1. amorphous SiO2 with 4.1 OH per nm², etch step (*O)2SiF(OH) + HCl(g) → (*O)SiClF(OH) + *OH (HCl breaking the Si-O back bond), at a site where one Si atom starts bonded to F at 1.59, O at 1.59, O at 1.61, O at 1.63 Å, 1.45 nm² cell: RPBE//r2SCAN+rVV10 (remark: not checked against measurements; one patch of a glass that a learned potential made; one site of one small amorphous model; the reference surface relaxed to a lower form; the surface is metastable, as it has a lower form) adsorption energy E_ads prior to reaction, with negative values for exothermic adsorption -0.15 eV, energy of the product relative to the separated reactants 0.83 eV, product energy relative to the isolated reactants, at the most favourable site found -0.14 eV
2. otherwise H-terminated Si(001)-(2×1), reaction GeH3Cl(g) → GeH3* + Cl* (dissociative adsorption) at the two atoms of one dimer (bare Si and bare Si), cell area 2.36 nm²: HSE06-D3(BJ)//r2SCAN+rVV10 (remark: not checked against measurements) binding energy of the reactant to the surface (negative if bound) -0.66 eV, E(product) − E(separated reactants) -2.97 eV